DFT (r2SCAN) predicts that F on O's site next to interstitial N in monoclinic HfO2 (P21/c) (charge 0, on the O site with 3 Hf at 2.04 to 2.14 Å) has a Q_O (Bader, single atom at r = 3.0 Å from the defect centre) of -1.36 e, a Q_O (Bader, single atom at r = 3.1 Å from the defect centre) of -1.28 e, a Q_O (Bader, single atom at r = 3.2 Å from the defect centre) of -1.28 e, a Q_Hf (Bader, single atom at r = 3.6 Å from the defect centre) of 2.65 e, a mean Bader charge on 2 O atoms at 3.8 Å from the defect centre of -1.33 e and a Q_O (Bader, single atom at r = 4.2 Å from the defect centre) of -1.28 e. r2SCAN on r2SCAN+rVV10 geometries predicts that a surface O atom (bonded to Si, and to Si of the adsorbate; 0.1 Å above the adsorbate-free surface's top heavy atom) beside the adsorbed product of the step O-Si(SiCl3)Cl2* + H → O-Si(SiCl3)Cl* + HCl (earlier: Si2Cl6 binds at O-H and loses Cl as HCl; SiCl3 = trichlorosilyl) on low-cristobalite SiO<sub>2</sub> (101) facet terminated by single silanols at 4.9/nm² (coverage 0.61 per nm²) (remark: the product may have lower forms) has a Bader charge on O in the ground state of -1.62 e and a final-state Bader charge of O, including the core-hole charge of -0.93 e. r2SCAN on r2SCAN+rVV10 geometries predicts that a surface O atom (bonded to Al, and to B of the adsorbate; 0.3 Å above the adsorbate-free surface's top heavy atom) beside reacted BCl3 (split into BCl2 (on O) and Cl (on Al)) on a-Al<sub>2</sub>O<sub>3</sub> with F coverage of 7.2 nm⁻² (coverage 0.90 per nm²) (remark: one small patch, and a learned potential made the glass; the surface is metastable, as it has a lower form; other products may be lower) has a Bader charge on O in the ground state of -1.60 e and a final-state Bader charge of O, including the core-hole charge of -0.90 e. r2SCAN on r2SCAN+rVV10 geometries predicts that a surface O atom (bonded to H and 2 Zn; accepting an H bond from O, donating an H bond to S; 0.7 Å below the adsorbate-free surface's top heavy atom) beside reacted H2S (split into SH (on Zn) and H (on O)) on amorphous InGaZnO<sub>4</sub> surface at a coverage of 6.9 OH per nm² (coverage 0.86 per nm²) (remark: one small patch, and a learned potential made the glass; the surface is metastable, as it has a lower form; other products may be lower) has a Bader charge on O in the ground state of -1.34 e and a final-state Bader charge of O, including the core-hole charge of -0.86 e. DFT (r2SCAN) gives fluorine incorporated on the oxygen sublattice adjacent to a vacancy on the oxygen sublattice in baddeleyite (zirconium(IV) oxide) (charge +1, on the O site with 4 Zr at 2.15 to 2.27 Å and the O site with 3 Zr at 2.05 to 2.16 Å) a Q_O (Bader, single atom at r = 3.6 Å from the defect centre) of -1.34 e, a Q_Zr (Bader, single atom at r = 3.6 Å from the defect centre) of 2.67 e, a mean Bader charge on 2 O atoms at 3.9 Å from the defect centre of -1.34 e and a Q_O (Bader, single atom at r = 4.6 Å from the defect centre) of -1.35 e.